silicon-I by r²SCAN → density 2.31 g/cm³, energy relative to competing phases 1 meV/atom [experimental value: density 2.3 g/cm³ (298 K, rounded value)]